Co [P63/mmc], (20-21) surface, unreconstructed, terrace ending in a close pair of planes, vicinal to (10-10), lowest-energy edge termination in PBEsol, whose least coordinated atom is Co with 8 neighbours
functional: PBEsol
remark: not checked against measurements
surface energy σ: 2.86 J/m^2
experiment: Co (Fm-3m): mean surface energy = 2.282 J/m² (high temperature, near melting point)

substrate-free HfO2 film with a thickness of 2 cation layers, cut parallel to the (010) plane of the polar Pca21 crystal, polar axis c, bare
functional: LDA on r2SCAN+rVV10 geometries
remark: not checked against measurements; it may have no barrier to the lower form; only metastable
surface energy σ (mean of both faces): 2.01 J/m^2
E_rel (reference: bulk monoclinic P21/c): 1697.9 meV per cation
magnitude of the vacuum potential step across the slab: 0.01 eV

6-cation-layer rutile (P42/mnm) GeO2(101) slab in vacuum, 2×1 cell, with 5 HF taken up on each face per 46 Å² cell
functional: LDA on r2SCAN+rVV10 geometries
remark: not checked against measurements
surface energy σ (mean of both faces, relative to the crystal and free HF at 0 K): -1.32 J/m^2
relative energy (bulk P42/mnm rutile plus free HF at 0 K taken as zero): -318.4 meV per cation
ΔE_ads per HF vs. the bare slab (exothermic if negative): -1.888 eV

substrate-free Hf0.5Zr0.5O2 film with a thickness of 4 cation layers, cut parallel to the (110) plane of the polar Pca21 crystal, polar axis c, Hf and Zr in alternate planes, bare
functional: one-shot HSE06 on r2SCAN+rVV10 orbitals and geometries
remark: not checked against measurements; it may have no barrier to the lower form; only metastable
surface energy σ (mean of both faces): 1.51 J/m^2
E_rel (reference: bulk monoclinic P21/c): 936.0 meV per cation

antipolar o-ZrO2 (001) film (Pbca, freestanding, 6 cation layers thick), indexed on a 10.1 × 5.3 × 5.1 Å cell, bare
functional: r2SCAN on r2SCAN+rVV10 geometries
remark: not checked against measurements; it may have no barrier to the lower form; only metastable
surface energy σ (mean of both faces): 1.78 J/m^2
E_rel (reference: bulk monoclinic P21/c): 530.7 meV per cation
magnitude of the vacuum potential step across the slab: 0.00 eV